First-principles data

We ran RPBE on Co diffusion along the coincidence interface of Cu(111) with N-terminated TiN(111) (matched at 4:3 surface cells, rotated by 30°, TiN strained by -2.4% and -2.4%) (remark: the same calculation in r2SCAN missed its lab check; an idealized interface) and found that its migration barrier of the pair of substitutional Co and a vacancy on Cu sites (along [-101]) is 0.82 eV and its migration barrier of the pair of substitutional Co and a vacancy on Cu sites (along [1-21]) is 0.82 eV.
We ran HISS on Sc on Ti's site in anatase TiO2 in I41/amd (net spin 1 μB at charge 0 and 0 μB at charge -1) (remark: the same atoms are lower as another defect; such values missed their lab check) and found that its emission width at 0 K (electron capture at charge 0) is 0.65 eV.
When a Zn atom (bonded to 4 O; 2.70 Å from the defect) at an O vacancy holding two H (charge +2; as one H on metal and a hydroxyl; the missing O was bonded to 1 Ga and 3 Zn; nearest metals Zn at 1.9 Å, Zn at 2.0 Å, Zn at 2.3 Å, Ga at 3.1 Å and Zn at 3.4 Å) in amorphous In-Ga-Zn-O (In:Ga:Zn = 2:1:3) is calculated with r2SCAN (remark: such values missed their lab check; a learned potential made the glass), the quadrupole coupling C_Q of ⁶⁷Zn is -21.3 MHz and the field-gradient asymmetry η is 0.29.
When the band of the bend of CH bonded to two C and Ru (the 4th highest in wavenumber of 5 such; 2 modes per cell) at the reacting site after the step O-H* + RuCp2 → O-Ru(C5H5)* + CpH on hydroxylated α-Al2O3(0001) with a bridging OH density of 15.3 nm⁻² (1.4 nm² cell) is calculated with PBEsol (remark: such values missed their lab check in r2SCAN+rVV10; the product may have lower forms), the harmonic wavenumber (intensity-weighted mean) is 847 cm-1.
When the Sr-Sr pair (Sr_La–Sr_La) in rhombohedral perovskite lanthanum aluminum oxide (charge 0, atom: Sr with 12 O at 2.58 to 2.90 Å and 2 Al at 3.23 to 3.24 Å, part of the defect) is calculated with r2SCAN, the Bader charge of Sr (ground state) is 1.61 e.
We ran r2SCAN+rVV10 on Mn3 supported on H-capped Si(111), with a single H atom per top-layer Si atom (lowest form found, including any reaction with the surface) (remark: this method missed its lab check; it reacts with the surface, and a lower structure may well be missing; its magnetic state differs between methods) and found that its binding energy per atom against free atoms (positive if bound) is 2.03 eV.
When La on Hf's site next to interstitial H in monoclinic HfO2 in P21/c (in its lowest form at each charge) is calculated with HSE06 (remark: not checked against measurements), the relaxation volume (charge -2, Fermi level at the valence band top) is 15.0 Å³, the relaxation volume (charge -2, Fermi level at the conduction band bottom) is 14.9 Å³, the slope of the formation energy with tensile biaxial strain in the (001) plane (charge -2, Fermi level at the valence band top) is -277 meV/% and the slope of the formation energy with tensile strain under uniaxial stress along [100] (charge -2, Fermi level at the valence band top) is -125 meV/%.
We ran r2SCAN+rVV10 on polar orthorhombic (Pca21) Hf0.5Zr0.5O2 with Sc on 3.12% of the cation sites and F on 1.56% of the anion sites (stress-free, one quasi-random Zr16Hf15ScO63F cell) (remark: not checked against measurements) and found that its lattice constant a is 5.249 Å, its lattice constant b is 5.040 Å and its lattice constant c is 5.066 Å.
When the aqueous cleavage of the Si-Sb bond of Si(OH)3-SbH2 (a cluster model of antimony-doped silicon) by HF (3 further explicit waters, etchant at 1 mol/L, associative path) is calculated with ωB97M-V/C-PCM//B3LYP-D4 (remark: this method missed its lab check), the Gibbs energy barrier at 25 °C (largest rise from the reactants or any minimum reached first) is 65.6 kJ/mol and the log10 of the Eyring rate per bond in s⁻¹ (25 °C, 1 mol/L of etchant) is 1.3.
We ran rev-vdW-DF2 on subsurface interstitial N under the Al/Rh-terminated RhAl(110) surface (the most weakly bound atom of an adsorbed layer of 5.3 N atoms/nm² (4 per cell), with the others left on the surface, most stable site up to 2.15 Å deep) and found that its vibrational frequency of N in the fixed host (lowest of three modes) is 384 cm⁻¹, its vibrational frequency of N in the fixed host (middle of three modes) is 436 cm⁻¹ and its vibrational frequency of N in the fixed host (highest of three modes) is 604 cm⁻¹.
We ran r2SCAN+rVV10 on a Pca2_1 Hf0.5Zr0.5O2 (011) slab in vacuum (8 cation layers) (polar axis c, Hf and Zr in alternate planes, 1×2 cell, with 3 × (OH⁻ added on the positive face and H⁺ added on the negative face) per 75 Å² cell) (remark: not checked against measurements; it may have no barrier to the lower form; only metastable) and found that its polar displacement in the film's middle as a share of the bulk's (along the bulk's direction) is 160 %, its polar displacement of the cations relative to the anions in the film's middle (in-plane magnitude) is 0.331 Å and its polar displacement of the cations relative to the anions in the film's middle (toward the positive face) is 0.321 Å.
We ran PBEsol on r2SCAN+rVV10 geometries on tetragonal (P4mm) BaTiO3(001) sandwiched between short-circuited Pt(001) electrodes (17 cation planes thick, ending in BaO, fcc Pt strained to fit the film, abrupt single-domain model, with Pb in place of all the outermost cations at its top interface, polarized away from the top interface) (remark: not checked against measurements) and found that its out-of-plane electric field in the film (negative if it opposes the polarization) is 0.8 MV/cm.
When the reaction OH* + AcOH → OAc* + H2O (surface group's replacement) on α-cristobalite SiO2(101) at a hydroxyl coverage of 4.9 nm⁻² (one OH per silanol Si) (1.63 nm² cell) is calculated with r2SCAN+rVV10 (remark: so low a frequency is only rough), the lower bound on the transition state's imaginary frequency is 98 cm-1.
We ran PW6B95-D3(BJ)//ωB97X-D3(BJ) on the gas-phase reaction CoCp(CO)2 + SiH(OSiH3)3 → CoH(CO)2 + Si(OSiH3)3(cyclo[CHCHCHCHCH]) (second reactant: a molecular model of a hydride; surface modeled: silica) (remark: not checked against measurements; spin-contaminated) and found that its activation enthalpy at 298 K (from separated reactants, singlet path) is 192.5 kJ/mol.
We ran RPBE//r2SCAN+rVV10 on the removal of one surface atom as TiF4(g) on SrTiO3(001) (tetragonal, SrO-terminated), starting from the bare surface, with 5.0 O per square nanometre exchanged for 2 F apiece (1.21 nm² cell) (remark: not checked against measurements; a rebuilt layer, which a real surface needn't reach; an upper bound) and found that its removal energy (at the easiest site found, with any ligands taken from the surface) is 5.14 eV.
When the reaction Ni(CO)4* → Ni(CO)3* + CO* on Ni/Si-terminated NiSi(111) precovered with 2.6 N(CH3)2 per nm² (1.16 nm² cell) is calculated with r2SCAN+rVV10//rev-vdW-DF2 (remark: the same calculation in rev-vdW-DF2 missed its lab check on clean surfaces' barriers; the layer rearranges into a higher form than its reference, and a lower one may exist), the activation barrier from the adsorbed reactant is 0.11 eV.